Computed values

According to r2SCAN, Ta$_2$MgSe$_6$ (Imm2, orthorhombic) has a D$_{calc}$ of 6.332 g/cm3, a nearest-neighbor distance averaged over all atoms of 2.494 Å, a length of lattice vector a of 7.183 Å, a b-axis lattice constant of 9.514 Å, a unit cell dimension c of 6.601 Å and a mean first-shell distance ⟨R⟩ for the Se site of 2.592 Å.
At the optB88-vdW level, AlAsSiSe (P3m1, trigonal) shows a compression modulus of 33 GPa.
At the SG4 level, Ga$_2$In$_2$As$_3$Sb (Cmm2, orthorhombic) shows a calculated bandgap energy of 0.00 eV.
At the PBEsol level, Ca$_3$MgPBiI$_2$ (Pm, monoclinic) shows a lowest zone-center optical phonon frequency (negative if imaginary) of 48.14 cm⁻¹.